DFT results

Crystal, Symmetry, System, Method, Remark, Result
non-crystalline In–Ga–Zn oxide with [In]:[Ga]:[Zn] = 3:2:1, -, "O atom (bonded to 2 In and 1 Ga at 1.84 to 2.14 Å), quenched, defect-free, sample ID 6", LAK on r2SCAN geometries, such values missed their lab check; a learned potential made the glass, NQCC C_Q for ¹⁷O 5.17 MHz
normal spinel MgAl2O4, -, P_Mg, r2SCAN with HSE06 band edges, -, highest stable charge q 3 e; lowest charge state that is stable -1 e
amorphous In-Ga-Zn oxide (In:Ga:Zn = 10:1:1), -, "In atom (bonded to 6 O at 2.11 to 2.25 Å) (the lower in coupling of 2 such), defect-free, quenched sample 5", LAK on r2SCAN geometries, "such values missed their lab check, which had only other elements; a learned potential made the glass", ¹¹⁵In nuclear quadrupole coupling constant (C_Q) 130 MHz
monoclinic ZrO2, P21/c, "La on Zr's site next to interstitial H, charge -1, spin 1/2, about C1 symmetry, nucleus: O with 3 Zr at 2.13 to 2.21 Å and 1 La at 2.43 Å, 2.2 Å from the atom with the most spin", r2SCAN on HSE06 geometries, this charge is never the stable one, eQV_zz/h at the ¹⁷O nucleus 0.96 MHz; spin-up minus spin-down electron count in the atom's Voronoi cell 0.046 electrons
perovskite CaTiO3 with 1 Bi and 1 Li both substituting for Ca per 8 formula units, -, "most stable configuration found, stress-free, Pm symmetry, pseudocubic setting (a ≤ b ≤ c)", DFT (LDA), not checked against measurements, a 3.762 Å; b 3.763 Å; c-axis lattice constant 3.794 Å; V/f.u. 53.69 Å³
diffusion of the pair of substitutional W and a vacancy on Al sites along the (211) twin boundary in θ-CuAl2, -, -, DFT (PBEsol), not checked against measurements; a lower path may exist, "activation energy for migration along [01-1] 1.61 eV; in-plane diffusion barrier normal to [01-1] 1.61 eV; excess migration barrier over bulk for the easiest direction 0.43 eV; migration barrier in the easiest direction minus the bulk's, plus the segregation energy -0.59 eV"
single interstitial Rh atom in a-Hf2Si2O5N2, -, "q = +3, EF = Eg/2 above the VBM, average of the lowest-energy sites of all cells", DFT (r2SCAN), not checked against measurements; a learned potential made the glass; charge or spin leaves the guest in some cells, solution energy relative to bulk Rh 3.77 eV; insertion energy relative to an isolated Rh atom -1.64 eV
amorphous Ga-Zn oxide (Ga:Zn = 1:2), -, "O atom (neighbours Ga at 1.84 Å (which has 4 O), Ga at 1.92 Å (4 O), Zn at 1.97 Å (4 O), Zn at 2.42 Å (5 O)), defect-free, quenched sample 1, 1 eV broadening, energy scale calibrated to ZnO's measured peak", r2SCAN with a full core hole, such values missed their lab check; a learned potential made the glass, photon energy at which the O K-edge absorption cross section first reaches 0.25 Mb 532.77 eV; O K-edge XAS centroid (528–548 eV) 538.76 eV; energy position of peak 1 of 3 in the O K-edge X-ray absorption near-edge structure 535.0 eV; O K-edge XAS peak position (peak 2 of 3) 541.7 eV; hν at O K-edge XAS peak 3 of 3 544.5 eV